Simulation summary

With transition-state theory on optB88-vdW//r2SCAN+rVV10, we obtain for bis(ethylcyclopentadienyl)ruthenium adsorbed on a full inhibitor layer of CF3COOH (bound by CF3COOH + OH* → C2O2F3* + H2O; 3.4 per nm²) on amorphous SiO2 with 4.1×10¹⁴ OH/cm² (supercell area of 1.45 nm²) (remark: not checked against measurements; crowded by its periodic images; one patch of a glass that a learned potential made; the slab has a lower form; with estimated vibrations) a Arrhenius activation energy of molecular desorption (250 °C) of 0.87 eV, a log10 of the rate constant of molecular desorption in s⁻¹ (150 °C) of 7.9, a log10 of the rate constant of molecular desorption in s⁻¹ (250 °C) of 9.9 and a log10 of the rate constant of molecular desorption in s⁻¹ (350 °C) of 11.2.

Calculations on (1-ethyl-1,4-cyclohexadiene)(ethylbenzene)ruthenium adsorbed on AlN(0001) slab in which three of every four top aluminum atoms carry NH2 and the fourth carries NH3 (supercell area of 1.00 nm²) with transition-state theory on rev-vdW-DF2//r2SCAN+rVV10 (remark: not checked against measurements; crowded by its periodic images; the polar slab has an unscreened field) yield a Arrhenius activation energy of molecular desorption (250 °C) of 0.71 eV, a log10 of the rate constant of molecular desorption in s⁻¹ (150 °C) of 9.7, a log10 of the rate constant of molecular desorption in s⁻¹ (250 °C) of 11.4 and a log10 of the rate constant of molecular desorption in s⁻¹ (350 °C) of 12.4.

With transition-state theory on r2SCAN+rVV10, we obtain for tris(dimethylamino)silane adsorbed on a full inhibitor layer of aniline (bound by aniline → C6H6N* + ½ H2; 2.0 per nm²) on pristine W(110) (supercell area of 1.48 nm²) (remark: not checked against measurements; its electronic state is in doubt; with estimated vibrations) a Arrhenius activation energy of molecular desorption (250 °C) of 0.86 eV, a log10 of the prefactor of molecular desorption in s⁻¹ (250 °C) of 18.3, a log10 of the rate constant of molecular desorption in s⁻¹ (150 °C) of 8.0, a log10 of the rate constant of molecular desorption in s⁻¹ (250 °C) of 10.0 and a log10 of the rate constant of molecular desorption in s⁻¹ (350 °C) of 11.3.

Calculations on RuO4 adsorbed on a full inhibitor layer of acetic acid (bound by AcOH + NH2* → C2H3O2* + NH3; 4.3 per nm²), less one molecule per cell, on amorphous Si3N4 with 4.3 NH2 and 4.3 NH per nm² (1.16 nm² cell) with transition-state theory on optB88-vdW//r2SCAN+rVV10 (remark: not checked against measurements; one patch of a glass that a learned potential made; the slab has a lower form; with estimated vibrations) yield a Arrhenius activation energy of molecular desorption (250 °C) of 0.64 eV, a log10 of the rate constant of molecular desorption in s⁻¹ (150 °C) of 7.8, a log10 of the rate constant of molecular desorption in s⁻¹ (250 °C) of 9.3 and a log10 of the rate constant of molecular desorption in s⁻¹ (350 °C) of 10.2.

With transition-state theory on r2SCAN+rVV10, we obtain for (cyclopentadienyl)tris(dimethylamido)hafnium adsorbed on bare Ru(0001) (1.01 nm² cell) (remark: crowded by its periodic images) a Arrhenius activation energy of molecular desorption (250 °C) of 3.47 eV, a log10 of the prefactor of molecular desorption in s⁻¹ (250 °C) of 23.8, a log10 of the rate constant of molecular desorption in s⁻¹ (150 °C) of -17.5, a log10 of the rate constant of molecular desorption in s⁻¹ (250 °C) of -9.6, a log10 of the rate constant of molecular desorption in s⁻¹ (350 °C) of -4.2 and a log10 of the rate constant of molecular desorption in s⁻¹ (450 °C) of -0.4.

With transition-state theory on rev-vdW-DF2//r2SCAN+rVV10, we obtain for dichlorobis(cyclopentadienyl)hafnium adsorbed on a full inhibitor layer of butanethiol (bound by BuSH + OH* → C4H9S* + H2O; 3.3 per nm²), less one molecule per cell, on amorphous HfO2 with 6.7×10¹⁴ OH/cm² (supercell area of 1.19 nm²) (remark: not checked against measurements; one patch of a glass that a learned potential made; with estimated vibrations) a Arrhenius activation energy of molecular desorption (250 °C) of 0.66 eV, a log10 of the rate constant of molecular desorption in s⁻¹ (150 °C) of 9.8, a log10 of the rate constant of molecular desorption in s⁻¹ (250 °C) of 11.3 and a log10 of the rate constant of molecular desorption in s⁻¹ (350 °C) of 12.3.

Calculations on dicarbonyl(methylcyclopentadienyl)(nitrosyl)molybdenum adsorbed on a full inhibitor layer of (dimethylamino)trimethylsilane (bound by SiMe3(NMe2) + H* → SiC3H9* + C2H7N; 2.7 per nm²), less one molecule per cell, on amorphous Al2O3 with 7.2×10¹⁴ OH/cm² (supercell area of 1.11 nm²) with transition-state theory on optB88-vdW//r2SCAN+rVV10 (remark: not checked against measurements; one patch of a glass that a learned potential made; the slab has a lower form; with estimated vibrations) yield a Arrhenius activation energy of molecular desorption (250 °C) of 0.98 eV, a log10 of the rate constant of molecular desorption in s⁻¹ (150 °C) of 7.9, a log10 of the rate constant of molecular desorption in s⁻¹ (250 °C) of 10.2 and a log10 of the rate constant of molecular desorption in s⁻¹ (350 °C) of 11.7.

With transition-state theory on r2SCAN+rVV10, we obtain for MoO2Cl2 adsorbed on a full inhibitor layer of 1,3-dimethylimidazol-2-ylidene (bound by IMe → C5H7N2* + ½ H2; 3.4 per nm²), less one molecule per cell, on bare TiN(100) (1.78 nm² cell) (remark: not checked against measurements; its electronic state is in doubt; with estimated vibrations) a Arrhenius activation energy of molecular desorption (400 °C) of 4.70 eV, a log10 of the prefactor of molecular desorption in s⁻¹ (400 °C) of 19.1, a log10 of the rate constant of molecular desorption in s⁻¹ (250 °C) of -26.2, a log10 of the rate constant of molecular desorption in s⁻¹ (400 °C) of -16.1 and a log10 of the rate constant of molecular desorption in s⁻¹ (550 °C) of -9.7.